Computed values

When a Ce_Hf center in ordered Hf0.5Zr0.5O2 [P-1] (atomically ordered alloy) is calculated with hybrid DFT (HSE06) (remark: this charge state isn't settled), the nearest-neighbour Ce–O distance, charge state +2 is 2.11 Å and the Ce off-site displacement, q = +2 is 0.14 Å.